Simulation summary

According to r2SCAN+D3(BJ)-ATM, I₄MgV in P2/m has a cell volume per atom of 33.6 Å³ per atom. At the B1WC level, Pb2SnSSe2 in Fmm2 shows a calculated energy band gap of 0.49 eV. According to WC, MgO₂Zn in I4₁/amd ((001) plane strained biaxially by -0.75%) has a strain energy of 1.025 meV atom⁻¹ and a ⟨σ_∥⟩ (tension positive) of -2.386 GPa. According to GGA-PBEsol, CaY₃ in P-6m2 (remark: doubtful) has a ρ(300 K) of 150.4 micro-ohm cm. According to GGA-PBEsol, Ag₂RhZn₄ in I4/mmm has a compression modulus of 122 GPa. At the PET-OMat-S (machine-learned potential) level, Ca5S4Se in C2/m shows a lowest optical phonon frequency at Γ (imaginary shown as negative) of 99.72 cm^-1. According to HSE, CaGeN in P4/nmm (remark: without LO-TO splitting) has a highest optical phonon frequency at Γ of 763 cm^-1. According to r²SCAN, Ti4TaCo3 in P4/mmm (+1.6% uniaxial strain along [110]) has a cell volume per atom of 14.1 Å³ per atom.